| crystal | symmetry | system | theory | calculated band gap Eg [eV] |
|---|---|---|---|---|
| Cs₂NaInBi₂ | Ibam | start: r²SCAN | GW (G0W0 from r2SCAN) | 0.93 |
| BiPtAlSe₄ | C2/m | - | r2SCAN+rVV10 | 1.12 |